First-principles data

Within LAK, ordered HgSe0.75Te0.25 in Cm is found to have a volume per atom of 33.1 A^3/atom.

LaCr2B6 in Immm was studied in DFT-PBEsol, where its volume per atom equals 9.4 A^3/atom.